NiCl2(10-14), top Ni atom (originally bonded to 5 Cl) carrying 2 SMe2, 1.44 nm² cell | r2SCAN+rVV10 | Bader charge on Ni 1.01 e | summed ligand Bader charge 0.46 e | outward displacement of the Ni atom 0.67 Å | minimum bond length of the Ni atom to the surface 2.38 Å | no. of Ni-surface bonds left 4